We ran HSE06 on Hf1 In3 Nb2 Ti6 in #65 and found that its cell volume per atom is 19 A^3/atom.
When GaSb-I (-2% biaxial strain in the (001) plane) is calculated with mBEEF, the cell volume per atom is 29 A^3/atom.
We ran r2SCAN on Br5 Fr2 Na3 in #12 and found that its cell volume per atom is 36 A^3/atom.
When AlNbO4 in P21/c is calculated with SevenNet-0 (machine-learned potential), the cell volume per atom is 11 A^3/atom.
When Rh2Co3Ni in C2/m (-1% uniaxial strain along [001]) is calculated with HSE06, the cell volume per atom is 13 A^3/atom.
When Ba1 Hf1 O6 Pb1 Zr1 in #8 is calculated with MS-B86bl, the cell volume per atom is 15 A^3/atom.
We ran vdW-DF on Mg2 Ti1 Zn6 in #191 and found that its cell volume per atom is 16 A^3/atom.
We ran LDA on B1 Hf2 Te1 in #166 and found that its cell volume per atom is 18 A^3/atom.
We ran r²SCAN+rVV10 on Ca1 Fe1 O1 Se1 in #4 and found that its cell volume per atom is 19 A^3/atom.
We ran MS2 on LiTaF6 in Fm-3m and found that its cell volume per atom is 15 A^3/atom.
When Al1 In1 P1 Sb1 in #8 is calculated with r2SCAN, the cell volume per atom is 27 A^3/atom.
We ran r2SCAN on B2 Ta1 W2 in #127 and found that its cell volume per atom is 12 A^3/atom.
We ran PET-OMAD-S (machine-learned potential) on Nb6 Pd1 Pt1 in #200 and found that its cell volume per atom is 17 A^3/atom.
When Mg3 Sc4 Ti1 in #123 is calculated with MS-B86bl, the cell volume per atom is 23 A^3/atom.
We ran LDA on Hf1 S4 Se2 Sn2 in #8 and found that its cell volume per atom is 23 A^3/atom.
When Ir1 Zn2 in #189 is calculated with PBEsol, the cell volume per atom is 14 A^3/atom.